First-principles data

α-PbO2-structured TiO2 with 1 Ga_Ti and 1 Sb_Ti substitutions in 16 formula units, lowest arrangement found, stress-free, space group P1 by r2SCAN+rVV10 (remark: not checked against measurements; the α-PbO2-type cell's phonons weren't tested) → shortest lattice parameter 4.537 Å, intermediate unit-cell length 4.903 Å, maximum cell edge length, max(a, b, c) 5.508 Å, Vf.u. 30.63 Å³, largest deviation of an atom from its ideal position 0.11 Å
α-PbO2-type TiO2 co-doped with 1 Gd on Ti sites and 1 F on O sites in 16 formula units, lowest arrangement found, stress-free, space group P1 by r2SCAN+rVV10 (remark: not checked against measurements; the α-PbO2-type cell is partly reconstructed; the α-PbO2-type cell's phonons weren't tested) → shortest lattice parameter 4.593 Å, intermediate unit-cell length 4.933 Å, maximum cell edge length, max(a, b, c) 5.512 Å, Vf.u. 31.22 Å³, largest deviation of an atom from its ideal position 0.38 Å